DFT results

PBEsol ΔSCF on HSE06 geometries predicts that an added Al atom (bonded to 5 O at 1.77 to 2.02 Å; 1.5 Å into the orthorhombic Hf0.5Zr0.5O2 from the interface) at an O vacancy with 2 Al in place of Hf and Zr beside it (charge +2; 1.2 Å into the orthorhombic Hf0.5Zr0.5O2 from the interface) in a stack of orthorhombic Hf0.5Zr0.5O2(100)/amorphous SiO2 stack (remark: atoms' shifts narrowly missed their lab check; one small model of the interface; the alloy is an ordered stand-in) has a core-level Al 2p binding energy (from the valence band maximum of orthorhombic Hf0.5Zr0.5O2, calibrated to one measured line) of 73.21 eV.